Computed values

DFT-HSE06 predicts that B on C's site next to Cl on C's site in 4H-SiC (P63mc) (4H polytype, charge -1, spin 1/2, on the hexagonal site of C and the quasi-cubic site of C, about C1 symmetry, nucleus: Si with 4 C at 1.89 to 1.90 Å and 1 Si at 2.64 Å, 2.64 Å from the atom with the most spin) (remark: the isotropic part lacks core polarization) has a smallest-magnitude principal value of the ²⁹Si hyperfine tensor of -11.4 MHz, a ²⁹Si A-tensor principal component of second-largest magnitude of -11.5 MHz and a largest-magnitude principal component of A(²⁹Si) of -15.6 MHz.

DFT-HSE06 predicts that substitutional Au neighboring a vanadium interstitial in silicon (charge 0, spin 1, about C3v symmetry, nucleus: Si with 3 Si at 2.32 to 2.33 Å and 1 Au at 2.34 Å, 4.92 Å from the atom with the most spin) (remark: the isotropic part lacks core polarization) has a smallest-magnitude principal value of the ²⁹Si hyperfine tensor of 10.6 MHz, a ²⁹Si A-tensor principal component of second-largest magnitude of 10.6 MHz and a largest-magnitude principal component of A(²⁹Si) of 34.5 MHz.